InGaZnO4 in a low-density amorphous state at 4.75 g/cm³, Zn atom (bonded to 4 O at 1.87 to 2.11 Å), non-defective cell, melt-quench realization 3
functional: r2SCAN meta-GGA
remark: such values missed their lab check; a learned potential made the glass
quadrupole coupling C_Q of ⁶⁷Zn: -28.0 MHz
field-gradient asymmetry η: 0.45